Computed values

Al3 Fe2 Sr1 [No. 63]
functional: r²SCAN
unscreened plasma frequency: 1.48 eV
Fermi-surface rms average of v_F: 1.59 ×10⁵ m/s
ρ_0 × λ: 40.6 ×10⁻¹⁶ Ω m²
lowest free-carrier plasma energy: 0.97 eV
largest principal plasma frequency: 1.88 eV
resistivity–mean free path product along the best axis: 25.2 ×10⁻¹⁶ Ω m²

Chevrel-phase TmMo6S8
functional: r²SCAN
unscreened plasma frequency: 1.50 eV
Fermi-surface rms average of v_F: 2.09 ×10⁵ m/s
ρ_0 × λ: 46.9 ×10⁻¹⁶ Ω m²
lowest free-carrier plasma energy: 1.03 eV
largest principal plasma frequency: 2.15 eV
resistivity–mean free path product along the best axis: 22.6 ×10⁻¹⁶ Ω m²

Au4 Ca3 La2 [No. 14]
functional: r²SCAN
unscreened plasma frequency: 1.92 eV
Fermi-surface rms average of v_F: 2.36 ×10⁵ m/s
ρ_0 × λ: 34.0 ×10⁻¹⁶ Ω m²
lowest free-carrier plasma energy: 1.83 eV
largest principal plasma frequency: 2.03 eV
resistivity–mean free path product along the best axis: 31.5 ×10⁻¹⁶ Ω m²

C2 Ga1 In1 Ti4 [No. 187]
functional: r²SCAN
unscreened plasma frequency: 3.69 eV
Fermi-surface rms average of v_F: 5.00 ×10⁵ m/s
ρ_0 × λ: 18.4 ×10⁻¹⁶ Ω m²
lowest free-carrier plasma energy: 1.67 eV
largest principal plasma frequency: 4.37 eV
resistivity–mean free path product along the best axis: 13.4 ×10⁻¹⁶ Ω m²

Al14 Ga1 Zn1 [No. 38]
functional: r²SCAN
unscreened plasma frequency: 9.62 eV
Fermi-surface rms average of v_F: 12.9 ×10⁵ m/s
ρ_0 × λ: 7.15 ×10⁻¹⁶ Ω m²
lowest free-carrier plasma energy: 9.31 eV
largest principal plasma frequency: 9.99 eV
resistivity–mean free path product along the best axis: 6.95 ×10⁻¹⁶ Ω m²

Ca3Ag4Al2 [C2/m]
functional: r²SCAN
unscreened plasma frequency: 3.72 eV
Fermi-surface rms average of v_F: 4.86 ×10⁵ m/s
ρ_0 × λ: 19.6 ×10⁻¹⁶ Ω m²
lowest free-carrier plasma energy: 2.97 eV
largest principal plasma frequency: 4.43 eV
resistivity–mean free path product along the best axis: 13.8 ×10⁻¹⁶ Ω m²

Mg2IrPd [P4/mmm]
functional: r²SCAN
unscreened plasma frequency: 5.85 eV
Fermi-surface rms average of v_F: 8.33 ×10⁵ m/s
ρ_0 × λ: 12.5 ×10⁻¹⁶ Ω m²
lowest free-carrier plasma energy: 5.24 eV
largest principal plasma frequency: 6.13 eV
resistivity–mean free path product along the best axis: 11.5 ×10⁻¹⁶ Ω m²

In5 Rh1 U1 [No. 123]
functional: r²SCAN
unscreened plasma frequency: 3.74 eV
Fermi-surface rms average of v_F: 5.74 ×10⁵ m/s
ρ_0 × λ: 21.9 ×10⁻¹⁶ Ω m²
lowest free-carrier plasma energy: 3.04 eV
largest principal plasma frequency: 4.05 eV
resistivity–mean free path product along the best axis: 19.4 ×10⁻¹⁶ Ω m²

Re3 Si5 Tm2 [No. 128]
functional: r²SCAN
unscreened plasma frequency: 2.07 eV
Fermi-surface rms average of v_F: 2.70 ×10⁵ m/s
ρ_0 × λ: 34.0 ×10⁻¹⁶ Ω m²
lowest free-carrier plasma energy: 1.27 eV
largest principal plasma frequency: 3.10 eV
resistivity–mean free path product along the best axis: 16.4 ×10⁻¹⁶ Ω m²

Ca1 In4 Pd2 Sr1 [No. 38]
functional: r²SCAN
unscreened plasma frequency: 4.27 eV
Fermi-surface rms average of v_F: 6.64 ×10⁵ m/s
ρ_0 × λ: 19.3 ×10⁻¹⁶ Ω m²
lowest free-carrier plasma energy: 3.79 eV
largest principal plasma frequency: 4.56 eV
resistivity–mean free path product along the best axis: 17.5 ×10⁻¹⁶ Ω m²

Ba10 Ge7 O3 [No. 187]
functional: r²SCAN
unscreened plasma frequency: 0.90 eV
Fermi-surface rms average of v_F: 1.52 ×10⁵ m/s
ρ_0 × λ: 106 ×10⁻¹⁶ Ω m²
lowest free-carrier plasma energy: 0.69 eV
largest principal plasma frequency: 1.22 eV
resistivity–mean free path product along the best axis: 68.5 ×10⁻¹⁶ Ω m²

Al5 Ir2 La1 [No. 71]
functional: r²SCAN
unscreened plasma frequency: 4.78 eV
Fermi-surface rms average of v_F: 6.22 ×10⁵ m/s
ρ_0 × λ: 14.2 ×10⁻¹⁶ Ω m²
lowest free-carrier plasma energy: 3.79 eV
largest principal plasma frequency: 5.46 eV
resistivity–mean free path product along the best axis: 10.8 ×10⁻¹⁶ Ω m²

Al3 Mg1 Y6 [No. 11]
functional: r²SCAN
unscreened plasma frequency: 1.47 eV
Fermi-surface rms average of v_F: 1.67 ×10⁵ m/s
ρ_0 × λ: 41.7 ×10⁻¹⁶ Ω m²
lowest free-carrier plasma energy: 1.20 eV
largest principal plasma frequency: 1.68 eV
resistivity–mean free path product along the best axis: 35.6 ×10⁻¹⁶ Ω m²

Ca3 In1 Ni3 [No. 63]
functional: r²SCAN
unscreened plasma frequency: 3.17 eV
Fermi-surface rms average of v_F: 3.97 ×10⁵ m/s
ρ_0 × λ: 20.7 ×10⁻¹⁶ Ω m²
lowest free-carrier plasma energy: 2.47 eV
largest principal plasma frequency: 3.96 eV
resistivity–mean free path product along the best axis: 14.7 ×10⁻¹⁶ Ω m²

Ba5Sr4 [I4/mmm]
functional: r²SCAN
unscreened plasma frequency: 1.38 eV
Fermi-surface rms average of v_F: 2.08 ×10⁵ m/s
ρ_0 × λ: 59.4 ×10⁻¹⁶ Ω m²
lowest free-carrier plasma energy: 1.32 eV
largest principal plasma frequency: 1.50 eV
resistivity–mean free path product along the best axis: 47.6 ×10⁻¹⁶ Ω m²

Co1 Sn1 Y1 [No. 189]
functional: r²SCAN
unscreened plasma frequency: 1.76 eV
Fermi-surface rms average of v_F: 2.41 ×10⁵ m/s
ρ_0 × λ: 42.0 ×10⁻¹⁶ Ω m²
lowest free-carrier plasma energy: 1.65 eV
largest principal plasma frequency: 1.96 eV
resistivity–mean free path product along the best axis: 32.9 ×10⁻¹⁶ Ω m²

Cu2 Pd6 Sb1 [No. 12]
functional: r²SCAN
unscreened plasma frequency: 4.44 eV
Fermi-surface rms average of v_F: 5.18 ×10⁵ m/s
ρ_0 × λ: 13.9 ×10⁻¹⁶ Ω m²
lowest free-carrier plasma energy: 4.29 eV
largest principal plasma frequency: 4.62 eV
resistivity–mean free path product along the best axis: 13.5 ×10⁻¹⁶ Ω m²

Al1 Cu1 Sc1 [No. 189]
functional: r²SCAN
unscreened plasma frequency: 3.85 eV
Fermi-surface rms average of v_F: 5.21 ×10⁵ m/s
ρ_0 × λ: 18.0 ×10⁻¹⁶ Ω m²
lowest free-carrier plasma energy: 2.42 eV
largest principal plasma frequency: 5.72 eV
resistivity–mean free path product along the best axis: 8.48 ×10⁻¹⁶ Ω m²

Mg1 Te3 Y2 [No. 167]
functional: r2SCAN+rVV10
unscreened plasma frequency: 2.82 eV
Fermi-surface rms average of v_F: 4.90 ×10⁵ m/s
ρ_0 × λ: 31.3 ×10⁻¹⁶ Ω m²
lowest free-carrier plasma energy: 2.64 eV
largest principal plasma frequency: 3.15 eV
resistivity–mean free path product along the best axis: 25.9 ×10⁻¹⁶ Ω m²

In6 Ir4 La1 [No. 121]
functional: r²SCAN
unscreened plasma frequency: 2.38 eV
Fermi-surface rms average of v_F: 2.84 ×10⁵ m/s
ρ_0 × λ: 26.4 ×10⁻¹⁶ Ω m²
lowest free-carrier plasma energy: 2.05 eV
largest principal plasma frequency: 2.53 eV
resistivity–mean free path product along the best axis: 23.3 ×10⁻¹⁶ Ω m²

Al4 Co1 Rh1 Y2 [No. 38]
functional: r²SCAN
unscreened plasma frequency: 3.51 eV
Fermi-surface rms average of v_F: 3.65 ×10⁵ m/s
ρ_0 × λ: 15.8 ×10⁻¹⁶ Ω m²
lowest free-carrier plasma energy: 3.07 eV
largest principal plasma frequency: 4.18 eV
resistivity–mean free path product along the best axis: 11.8 ×10⁻¹⁶ Ω m²

Ca2 Pd2 Sr1 [No. 15]
functional: r²SCAN
unscreened plasma frequency: 2.78 eV
Fermi-surface rms average of v_F: 4.21 ×10⁵ m/s
ρ_0 × λ: 28.4 ×10⁻¹⁶ Ω m²
lowest free-carrier plasma energy: 2.33 eV
largest principal plasma frequency: 3.07 eV
resistivity–mean free path product along the best axis: 23.6 ×10⁻¹⁶ Ω m²

Co1 Fe1 Hf1 Sc1 [No. 216]
functional: r²SCAN
unscreened plasma frequency: 3.67 eV
Fermi-surface rms average of v_F: 5.26 ×10⁵ m/s
ρ_0 × λ: 19.4 ×10⁻¹⁶ Ω m²

Bi1 In1 Nb6 [No. 200]
functional: r²SCAN
unscreened plasma frequency: 3.25 eV
Fermi-surface rms average of v_F: 2.29 ×10⁵ m/s
ρ_0 × λ: 12.0 ×10⁻¹⁶ Ω m²
spin polarization P of the electric current: -9 %